Simulation summary

ScAlN2 in P-4m2, No. 115
functional: B3LYP
theoretical smallest valence-to-conduction band gap at the same k-point: 4.718 eV

Ag2ZnSnS4 in I-4, No. 82
functional: HSE06
theoretical smallest valence-to-conduction band gap at the same k-point: 1.732 eV